Simulation summary

r2SCAN gives calcium pyroniobate (Ca2Nb2O7) in Cmc2_1, No. 36 an occupation n_4d per Nb atom of 2.6, a VBM-referenced center of mass of the occupied Nb 4d partial DOS of -3.48 eV, an occupation n_2p per O atom of 5.0 and a VBM-referenced center of mass of the occupied O 2p partial DOS of -2.01 eV.